Lu$_2$SbTe (#12) by r2SCAN => unit-cell edge length a 7.410 Å, b 4.285 Å, cell length c 7.423 Å, calculated density 8.958 g cm⁻³, mean nearest-neighbour (NN) spacing 3.002 Å, mean separation ⟨d⟩ between lutetium and its 6 closest neighbors 3.029 Å